DFT results

We ran GGA-PBEsol on SnSi3 (tin silicide) [Fmm2] and found that its min. optical phonon freq. at Γ (imag. as negative) is 86.48 cm⁻¹. When LiBSTe [Pmm2] is calculated with GGA-PBEsol, the formation enthalpy is -0.34 eV per atom.